PBEsol run on RuFe2 (Fmmm), (100) surface, 5.7 Å film (remark: doubtful: it includes the strain energy of another functional's geometry) finished: surface energy per unit area = 3.06 J m⁻²
LDA run on PtNiTe2 (R3m, no. 160) finished: N(E) within ~0.2 eV of EF = 0.538 states/eV per atom, ⟨vF⟩ = 6.553 10⁵ m/s, Hill shear modulus = 25.32 GPa, VRH-averaged elastic modulus E = 68.26 GPa, second-order elastic constant C11 = 142.7 GPa, second-order elastic constant C12 = 80.50 GPa